r2SCAN predicts that orthorhombic La2Pd3In4 (Pnma) has a V/N of 23.0 Å^3/atom.

r2SCAN gives Pd2ZrGe (P63/mmc) a calculated density of 9.18 g/cc, a decomposition energy (negative if stable) of 138 meV per atom, a cohesive energy (E_coh) of 5.15 eV atom⁻¹ and a DOS at the Fermi level of 0.74 per eV per atom.